First-principles data

According to PBEsol, the neutral rhodium vacancy in cubic RuRh3 in Pm-3m (32-atom supercell) has a density of electronic states g(E) within roughly 0.4 eV on either side of the Fermi level of 1.271 states/eV per atom.

According to LDA, Ag4In in I4/m has a density of electronic states g(E) within roughly 0.4 eV on either side of the Fermi level of 0.284 states/eV per atom.

According to r2SCAN+D4, rhombohedral Bi4SeS2 in R-3m has a density of electronic states g(E) within roughly 0.4 eV on either side of the Fermi level of 0.176 states/eV per atom.

At the HSE06 level, neutral interstitial calcium in hexagonal CaPt3Al2 in P6/mmm (36-atom supercell) shows a density of electronic states g(E) within roughly 0.4 eV on either side of the Fermi level of 0.239 states/eV per atom.

According to GFN1-xTB (tight binding), hafnium at the titanium position (site 2 of 2) in trigonal Ti3NiS6 in P-31c (1 of 12 replaced) has a density of electronic states g(E) within roughly 0.4 eV on either side of the Fermi level of 1.939 states/eV per atom.

At the HSE06 level, orthorhombic Y5Ru2Au in Fmmm shows a density of electronic states g(E) within roughly 0.4 eV on either side of the Fermi level of 0.636 states/eV per atom.

At the r2SCAN+D3(BJ) level, Nb3SnS6 in P6322 shows a density of electronic states g(E) within roughly 0.4 eV on either side of the Fermi level of 0.322 states/eV per atom.

At the mBEEF level, tetragonal Ba2AuTe2F2 in P-4m2 shows a density of electronic states g(E) within roughly 0.4 eV on either side of the Fermi level of 0.420 states/eV per atom.

At the vdW-DF-cx level, tantalum at the vanadium position in trigonal BaRuV2O8 in P-3m1 (1 of 6 replaced) shows a density of electronic states g(E) within roughly 0.4 eV on either side of the Fermi level of 0.312 states/eV per atom, an electron spin polarization in an energy window around EF of -67.21 %, a total magnetization of the cell of 5.881 Bohr magnetons and a largest local magnetic moment (spin contribution) of 1.228 Bohr magnetons.

According to PBEsol+SOC, iron at the tungsten position in tetragonal W2B in I4/mcm (25% Fe doping) has a density of electronic states g(E) within roughly 0.4 eV on either side of the Fermi level of 0.621 states/eV per atom, a total magnetization of the cell of 0.914 Bohr magnetons, a largest local magnetic moment (spin contribution) of 0.992 Bohr magnetons and a magnitude of the largest atomic orbital magnetic moment of 0.129 Bohr magnetons.

According to PBEsol, a neutral N vacancy (site 1 of 6) in TiTa3W2N6 in P3m1 (48-atom cell) has a density of electronic states g(E) within roughly 0.4 eV on either side of the Fermi level of 0.379 states/eV per atom, an electron spin polarization in an energy window around EF of -1.29 %, a total magnetization of the cell of 0.384 Bohr magnetons and a largest local magnetic moment (spin contribution) of 0.061 Bohr magnetons.

At the r2SCAN level, tetragonal Ni4Pt4Cu in I4/mmm (remark: doubtful) shows a density of electronic states g(E) within roughly 0.4 eV on either side of the Fermi level of 1.046 states/eV per atom.

According to LDA, Sc2Cu2Bi in P4/mbm has a density of electronic states g(E) within roughly 0.4 eV on either side of the Fermi level of 0.592 states/eV per atom.

At the WC level, a neutral bismuth-on-lanthanum antisite (site 1 of 3) in tetragonal La7Bi3N2 in I4/mmm (24-atom supercell) shows a density of electronic states g(E) within roughly 0.4 eV on either side of the Fermi level of 0.715 states/eV per atom.

At the r2SCAN+rVV10 level, Ru substituting for Ge in L12 Ni3Ge in Pm-3m (1 in 8) shows a density of electronic states g(E) within roughly 0.4 eV on either side of the Fermi level of 0.695 states/eV per atom, an electron spin polarization in an energy window around EF of -21.08 %, a total magnetization of the cell of 6.158 Bohr magnetons and a largest local magnetic moment (spin contribution) of 1.616 Bohr magnetons.

At the r2SCAN+SOC level, tantalum at the copper position in hexagonal Cu3Sn in P63/mmc (1 of 18 replaced) shows a density of electronic states g(E) within roughly 0.4 eV on either side of the Fermi level of 0.315 states/eV per atom.